First-principles data

Crystal, System, Theory, Result
W(110) + 28.3 H/nm² (adsorbed on the bare surface), 0.85 nm² surface cell, r2SCAN+rVV10, "initial-state mean Bader charge of the surface tungsten atoms that go on to bond 5 added H -0.07 e; Q_Bader (mean, after modification) of surface W bonded to 5 added H 0.67 e; initial mean bond distance to back-bonded W neighbours, intact bonds, for surface W that takes up 5 added H 2.717 Å; avg. W-W back bond length, modified surface, intact bonds, surface W with 5 added H 2.785 Å"
WF6/freestanding 1L-MoS2 with V_S in the top S plane at a concentration of 1 per 16 sites of that plane, "coverage 0.72 × 10¹⁴ cm⁻², molecular state", r2SCAN+rVV10, net Bader charge of the adsorbate -0.05 e; vacuum-level change caused by the adsorbate -0.02 eV